Simulation summary

## Y2AuSi2 (P4/mbm)
r2SCAN results
ratio of absorption cross-section to particle volume for a small sphere suspended in water at wavelengths of 400 to 700 nm: 13 μm²/μm³
ratio of absorption cross-section to particle volume for a small sphere suspended in water at wavelengths of 700 to 1350 nm: 5.8 μm²/μm³

## KSr2NpCl8 (Pmmm)
r²SCAN+rVV10 results
total magnetic moment per atom: 0.33 μB/atom